First-principles data

Ba2SrReO6 (010) in C2/m, 8.9 Å film / DFT-r2SCAN / work function 2.6 eV
Hf2AgCu (110) in P4mm, 7.0 Å film / DFT-PBEsol / work function 4.2 eV
LaIrSbO (100) in P4/nmm, 12.6 Å film / DFT-r2SCAN / work function 3.5 eV
Nb2In5, (100) thin film, about 10 Å thick / mBEEF / work function 4.2 eV
Au2Ag (100) in Pnma, 8.7 Å film / r²SCAN+SOC (remark: doubtful: the k-mesh, or the interpolation on it, may be too coarse) / work function 4.6 eV
CoNi3Cu2 (100) in Pmn21, 4.9 Å film / DFT-PBEsol / work function 4.5 eV
SrAuP (100) in I41md, 10.7 Å film / WC / work function 3.3 eV
CoAgCu in C2/m, (001) surface, 13.5 Å film / DFT-r2SCAN / work function 4.1 eV
Zr4SiC2P (11-20) in P-6m2, 8.4 Å film / HSE12 / work function 3.0 eV
LaScRhSi2 (100) in I-4m2, 4.2 Å film / HISS / work function 2.6 eV
NiBi2 in Pa-3, (110) surface, 9.2 Å film / r²SCAN+rVV10 / work function 4.1 eV
IrGaAl4 (010) in I41/amd, 10.5 Å film / vdW-DF-cx / work function 4.4 eV